Computed values

DFT-HSE06 run on GaN, vacancy–Sc defect pair (V_N–Sc_Ga), charge -1, spin 1, about Cs symmetry, nucleus: Ga with 3 N at 1.99 to 2.00 Å, 2.87 Å from the atom with the most spin (remark: the ground state is unsure; the isotropic part lacks core polarization) finished: gallium-69 hyperfine parameter along the principal axis of weakest coupling = 681 MHz, middle principal value of A(⁶⁹Ga) by magnitude = 691 MHz, principal value of A(⁶⁹Ga) with the greatest magnitude = 761 MHz